Calculated properties

Within r²SCAN, Zr2CuAs4 (space group P-4m2) is found to have an absorption cross section per particle volume (C_abs/V) for a small sphere immersed in water, 400 to 700 nm of 13 μm²/μm³ and an absorption cross section per particle volume (C_abs/V) for a small sphere immersed in water, 700 to 1350 nm of 4.0 μm²/μm³.